1. orthorhombic V₃Ru (Cmcm, #63), using the Ti₃Ru cell parameters: DFT (r2SCAN) intrinsic resistivity at 300 K 24.0 μΩ-cm